DFT results

With r2SCAN + T-matrix and Boltzmann transport, we obtain for an antimony dopant on a silicon site ($\mathrm{Sb_{Si}}$) in beta-silicon carbide (net charge +1 per defect, number density 1 x 10^20/cm^3, scattering by free charge carriers excluded) (remark: this method missed its lab check on dopants that give free carriers; the defect's scattering is probably a little low; may not be converged in the phonon mesh) a lattice thermal conductivity at 200 K of 274 W/(m K), a lattice thermal conductivity at 400 K of 168 W/(m K) and a lattice thermal conductivity at 600 K of 122 W/(m K).